| Formula | Symmetry | Case | Functional | Remark | Result |
|---|---|---|---|---|---|
| NbWS3Te | Pmm2 | Fe substituting for W (6-fold site), 25% Fe | r2SCAN+rVV10 | - | density of states within about 0.4 eV of the Fermi level 0.350 states/eV per atom |
| C2N2H5Cl | Cmc2_1 | 2D sheet, 3 monolayers | rev-vdW-DF2 | doubtful | electron affinity 4.28 eV |
| Mg2Cd4Se3Te3 | Cm | Zn_Mg center (next to 3 Se and 1 Te), substitution level 1/6 | r2SCAN | - | substitution energy 1.43 eV |
| InGaTe3 | Cc | (010) surface, 12.8 Å film | PBEsol | - | ionization energy 5.20 eV |
| Hf3RhCo2Al3 | P31m | neutral Al-on-Co antisite, 27-atom cell, from the pure elements | HSE06 | doubtful: it includes the strain energy of another functional's geometry | formation energy -0.47 eV |
| Hf2Zr3C2N3 | R3m | F_C center (next to 3 Hf and 3 Zr), substitution level 1/8 | r2SCAN | - | density of states within about 0.4 eV of the Fermi level 0.276 states/eV per atom |
| W2HfTiSi2Ge6 | C2 | - | PBEsol | - | density of states within about 0.4 eV of the Fermi level 0.408 states/eV per atom; energy of mixing from WTiSiGe3 and WHfSiGe3 in the C2 structure 0.421 meV/atom |
| Cs2RuO2Cl4 | I4/mmm | (100)-oriented surface, film thickness 7.2 Å | PBEsol | - | surface energy 0.08 J/m2 |
| PdAuAg | C2 | - | PBEsol | - | elastic Debye temperature 242.1 K |
| tin sesquioxide (Sn2O3) | - | 2D sheet | MS-PBEl | - | ionization energy 5.42 eV |
| CuB2C8N8 | - | sheet | r2SCAN+D4 | - | largest spin moment on one atom 0.755 μB |
| CoCuSn4 | P4/mmm | (101) surface, 10.8 Å film | PBEsol | - | density of states within about 0.2 eV of the Fermi level 0.522 states/eV per atom |